Computed values

Crystal & Space group & Case & Functional & Remark & Result \\
\hline
Sn$_{2}$Ge$_{3}$S$_{2}$Se$_{3}$ & R3m & at 0.5 GPa & PET-OMat-S (machine-learned potential) & - & lowest ω$_{opt}$(Γ) (< 0 if imaginary) 35.29 cm⁻¹ \\
MgCd$_{2}$HgS$_{4}$ & P3m1 & - & DFT (PBEsol) & doubtful & mean electronic dielectric constant ε$_{∞}$ 6.592; orientation-averaged phonon thermal conductivity at room temperature 4.253 W/m·K; basal-plane (⊥ c) lattice thermal conductivity at room temperature 5.362 W/m·K; Tr(κ$_{L}$)/3 at room temperature with zero isotopic mass variance 4.367 W/m·K; static refractive index n(0) averaged over directions 2.567 \\
Be$_{2}$Mg$_{2}$OTe$_{3}$ & P$\bar{4}$m2 & - & MACE-MPA-0+D3(BJ) (machine-learned potential) & - & volume 20.8 Å3/atom \\
sulfur trioxide & P2$_{1}$/c & +1% biaxial strain in the (010) plane & rVV10 & - & lowest ω$_{opt}$(Γ) (< 0 if imaginary) 44.12 cm⁻¹ \\
ellisite (Tl3AsS3) & R3m & - & HSE06 hybrid DFT & - & theoretical energy band gap 1.73 eV \\
Cd$_{4}$S$_{3}$Se & P$\bar{4}$m2 & - & r2SCAN meta-GGA & without LO-TO splitting & highest optical phonon frequency at Γ 285 cm⁻¹ \\
RuHCl$_{6}$ & C2/m & at 2 GPa & r2SCAN+rVV10 & - & net spin moment 0.00 μ_B/atom \\
Sr$_{4}$SbTe$_{2}$Cl & I4/mmm & -1.2% biaxial strain in the (100) plane & r2SCAN50 & - & theoretical energy band gap 3.68 eV \\
LuScSe$_{2}$O$_{6}$F$_{2}$ & Pm & - & r2SCAN meta-GGA & - & lowest ω$_{opt}$(Γ) (< 0 if imaginary) 54.01 cm⁻¹; mean electronic dielectric constant ε$_{∞}$ 3.082; static refractive index n(0) averaged over directions 1.756 \\
W2CuNi & P4/mmm & - & DFT-LDA & - & DOS near E$_{F}$ (about ±0.2 eV) 0.946 states/eV per atom; Fermi-surface average of v$_{F}$ 3.510 10⁵ m/s \\
RbLi2ScAs2 & P-3m1 & fixed RbLi2ScSb2 cell & AM05 & - & theoretical energy band gap 0.65 eV \\
Sn3SiS8 & P-4 & - & r2SCAN meta-GGA & - & orientation-averaged phonon thermal conductivity at room temperature 2.476 W/m·K; basal-plane (⊥ c) lattice thermal conductivity at room temperature 2.298 W/m·K; c-axis lattice thermal conductivity at room temperature 2.833 W/m·K; Tr(κ$_{L}$)/3 at room temperature with zero isotopic mass variance 2.503 W/m·K \\